DFT results

Formula & Theory & Shortest interatomic distance to Ta at the equilibrium adsorption site (lowest in energy) [Å] & h_ad at the global-minimum site (zero at the clean surface's outermost atom) [Å] & Bader charge q in the most favorable site [e] & abs(μ_spin) on the adatom (Hirshfeld, lowest site) [μ_B] \\
\hline
individual Au adatom on Ta(110) at +1.5% (tensile) in-plane biaxial strain & r²SCAN+rVV10 & 2.67 & 1.99 & -0.75 & 0.00 \\